First-principles data

Crystal; Space group; Case; Theory; Remark; Formation energy [eV]
HfZrFe4; F-43m, No. 216; V(Zr)[0], relative to the pure elements, supercell of 24 atoms; r2SCAN-L; doubtful: it includes the strain energy of another functional's geometry; 3.24